| formula | symmetry | functional | density of states within about 0.4 eV of the Fermi level [states/eV per atom] |
|---|---|---|---|
| Ga1 Hf1 Nb1 Ti1 | Cmm2 | BEEF-vdW | 1.083 |